compound, space group, system, functional, remark, result, experiment
MgZnS2, "P-4m2, #115", "Zn_{S}, optimal growth conditions for forming the defect", r2SCAN with HSE06 band edges, further charges may be stable, formation energy at the VBM for charge state +3 -1.39 eV; formation energy at the VBM for charge state +2 -1.05 eV; formation energy at the VBM for charge state +1 1.01 eV; formation energy at the VBM for charge state 0 3.51 eV; formation energy at the VBM for charge state -1 6.75 eV; formation energy at the VBM for charge state -2 10.81 eV, -
Cu2GaAlS4(102), "I-4, #82", "terminated by Cu2GaAlS4 over Cu2GaAlS4, from the bulk band edges", r²SCAN, -, conduction band minimum below the vacuum level 3.8 eV, -
Na14Cd2O9, "P-3, #147", "Cd_{Na}, at (x, y, z) = (0.04, 0.36, 0.09), Wyckoff 6g", r2SCAN with HSE06 band edges, -, E(+/0) - E_VBM 2.79 eV; E_CBM - E(+/0) 0.09 eV, -
Ba2BiTaO6, C2/m, Ti on Ta's site, r2SCAN with HSE06 band edges, "The perfect crystal gains by a distortion that a defect or a carrier set off in another calculation, so it is probably unstable at 0 K, and these numbers are for the undistorted form", unpaired electron number in the q = -1 state 0.00; unpaired electron number in the q = -2 state 1, -
KCu2(SO4)2(OH)2(20-1), "C2/m, #12", "terminated by O over SO and H, from the bulk band edges", r²SCAN, -, IP 8.3 eV, -
La4Ni2Zn3(10-1), "P2/m, #10", terminated by half a plane of Zn over La, r²SCAN, -, workfunction 3.3 eV, -
β-Ga2O3, C2/m, In on Ga's site next to a vacancy of O, r²SCAN, -, E(2+/0) - E_VBM 1.66 eV, -
Ca2Zr3O8, "C2/m, #12", V_{Ca}, r2SCAN with HSE06 band edges, further charges may be stable, unpaired electron number in the q = +3 state 1; unpaired electron number in the q = -1 state 1; unpaired electron number in the q = -2 state 0.00, -
Au3In0.25Sc0.75, Pmmn, random alloy, r²SCAN, -, average Au–In bond length 2.97 Å; average Au–Sc bond length 2.94 Å, -
ErCo2B2, I4/mmm, "(001) surface, ending in half a plane of Er over B", r²SCAN, -, workfunction 2.0 eV, -
YP5, P21/m, "(100) surface, ending in half a plane of Y over 3 P", r²SCAN, -, surface energy per unit area 0.7 J/m^2, -
chalcopyrite CdGeP2, "I-42d, #122", P_{Cd}, r2SCAN with HSE06 band edges, -, unpaired electron number in the q = +2 state 1; unpaired electron number in the q = +1 state 0.00; unpaired electron number in the q = 0 state 1; unpaired electron number in the q = -1 state 0.00, -
Al2O3, -, "V_{Al}-mediated Zn_{Al} diffusion, corundum, q=-4", RPA+ on HSE06's orbitals, "The guest and the vacancy have formal charges of one sign, so they may repel, and be kept together only by the definition; this method missed its lab check", migration energy along the [1 2 -1] direction 2.51 eV, -
TiS0.515Te1.485, "P-3m1, #164", random solid solution, r2SCAN+rVV10, -, average Ti–Te bond length 2.77 Å; average Ti–S bond length 2.42 Å, -
Tb2Cu2In(201), "P4/mbm, #127", terminated by Cu over Tb, r²SCAN, -, workfunction 3.5 eV, -
AgCu3F6(20-1), "C2/m, #12", "terminated by 2 F over F, pattern: 2 of 2 that end so", r²SCAN, -, surface energy per unit area 0.3 J/m^2, -
ScPd2Zn2(001), "C2/m, #12", terminated by Zn over Pd, r²SCAN, -, workfunction 4.7 eV, -
Ti3Pt4Bi2Sb2(101), "I-42m, #121", "terminated by Pt over Sb, from the bulk band edges", r²SCAN, -, IP 4.7 eV, -
Na3AsS3, "P213, #198", Na_{As}, r2SCAN with HSE06 band edges, -, "PL FWHM (300 K, electron capture, initial charge -1) 0.48 eV", -
PtS(001), "P42/mmc, #131", "terminated by half a plane of Pt over S, from the bulk band edges", HSE06, -, IP 6.5 eV, -
2H delafossite CuAlO2, -, C_{O}, r2SCAN with HSE06 band edges, -, PL band width W(300 K) for hole capture by the -1 state 0.49 eV, -
YPdGa, "Pnma, #62", "V_{Y}⁰, under yttrium-rich conditions", r²SCAN, -, ΔEf 3.3 eV, -
V2O5(311), "C2/m, #12", "terminated by O over V and O, from the bulk band edges", r²SCAN, -, conduction band minimum below the vacuum level 6.6 eV, V2O5 (Pmmn): electron affinity 6.46 eV
Ag2BeGeSe4, "I-4, #82", V_{Ge}, r2SCAN with HSE06 band edges, further charges may be stable, E(2+/+) - E_VBM 0.42 eV; E_CBM - E(2+/+) 1.28 eV; E(+/0) - E_VBM 0.54 eV; E_CBM - E(+/0) 1.16 eV; E(0/-) - E_VBM 1.19 eV; E_CBM - E(0/-) 0.51 eV, -
WOF4, I4, Ta on W's site, HSE06, -, E(0/-) - E_VBM 2.62 eV; E_CBM - E(0/-) 3.66 eV, -
LiSr2(CN2)Br3, "Fd-3m, #227", "O_{N}, optimal growth conditions for forming the defect", r2SCAN with HSE06 band edges, further charges may be stable, E_form (EF at midgap) 1.45 eV, -
NbW4Mo3(011), "Pmmm, #47", "terminated by NbW over WMo and, on the other side, terminated by WMo over WMo and WMo", r²SCAN, -, averaged surface energy E_surf 3.63 J/m^2; mean tensile surface stress averaged over in-plane directions 3.4 N/m, -
Sr2YAg5S6, "C2/m, #12", H_{i}, r2SCAN with HSE06 band edges, -, "no-phonon line energy for hole trapping by the defect in charge state -1 1.26 eV; lattice reorganization energy λ (h⁺ capture, initial q = -1) 0.35 eV; mean energy of the phonons coupled to hole capture by a centre of charge -1 33 meV; lower-bound Huang-Rhys factor for capture of a hole by the defect with charge -1 10.6; ΔEb (classical, nonradiative hole capture, q = -1) 0.61 eV; emission peak energy for radiative hole capture in charge state -1 0.91 eV", -
Ra2B5O9I, Pnn2, "K on Ra's site, site 4c at 0.22 0.55 0.15, in the growth that favours it most", r2SCAN with HSE06 band edges, further charges may be stable, formation energy at the VBM for charge state 0 1.94 eV; formation energy at the VBM for charge state -1 3.34 eV, -
Rb2NbF6(01-11), "P-3m1, #164", "terminated by 2 F over F, from the bulk band edges", r²SCAN, -, conduction band minimum below the vacuum level 2.9 eV, -
orthorhombic CaTiO3(001), -, terminated by 2 O over O, r²SCAN, -, surface energy per unit area 1.2 J/m^2, -
CaC2O4, Pmna, "N on O's site, site 8i at 0.18 0.05 0.39", r2SCAN with HSE06 band edges, -, unpaired electron number in the q = +1 state 0.00; unpaired electron number in the q = 0 state 1; unpaired electron number in the q = -1 state 0.00, -